Simulation summary

crystal, symmetry, system, theory, result
orthorhombic Pb2Mg2SeTe3, "Pmmm, #47", -, MACE-MPA-0 (machine-learned potential), volume 30.1 Å³ per atom
21R-SiC, -, "-3% uniaxial strain along [1-100], other dimensions held", DFT (PBEsol), mean distance to the nearest neighbour 1.855 Å; shortest distance from Si to its first shell of neighbours 1.854 Å; longest distance from Si to its first shell of neighbours 1.885 Å
LaAlSi, I41md, +2.4% biaxial strain in the (001) plane, SevenNet-0 (machine-learned potential), "energy relative to the unstrained cell 8.116 meV/atom; mean in-plane stress, positive in tension 2.257 GPa"
monoclinic MoWS4 (molybdenum tungsten sulfide), "C2/m, #12", -0.5% biaxial strain in the (100) plane, MACE-MPA-0+D3(BJ) (machine-learned potential), volume 17.8 Å³ per atom
rhombohedral K4AsF, "R-3m, #166", -, PET-MAD-S 1.6 (machine-learned potential), volume 29.7 Å³ per atom
trigonal Ru-Ni compound RuNi, "P-3m1, #164", -, DFT (PBE), "resistivity times mean free path, ρλ (in the basal plane) 5.792 10⁻¹⁶ Ω m²; resistivity times mean free path, ρλ (along c) 5.067 10⁻¹⁶ Ω m²"
tetragonal Co-Ni-Cu compound CoNi2Cu, "P4mm, #99", -1% biaxial strain in the (001) plane, DFT (PBE), magnetic moment 0.67 μB per atom
β-Sn, -, -, DFT (PBE), density of states within about 0.2 eV of the Fermi level 0.505 states/eV per atom; mean Fermi velocity 12.30 10⁵ m/s